DFT results

monoclinic indium gallium zinc oxide (InGaZnO<sub>4</sub>) (P2/m, monoclinic), In<sub>i</sub> defect, Ga and Zn ordered in rows, charge +3, on the In site with 6 O at 2.17 to 2.23 Å, atom: Zn with 4 O at 1.92 to 2.03 Å, 1 Zn at 2.36 Å and 1 In at 2.90 Å, part of the defect | r²SCAN | ground-state Bader charge of Zn: 1.23 e | defect-induced change in the Bader charge on zinc: -0.10 e